Simulation summary

Ru₃PtAl₄(112̄0) surface (R3̄m) (4.2 Å thin film) was studied in PET-MAD-S 1.6 (machine-learned potential), where its surface energy equals 2.42 J m-2.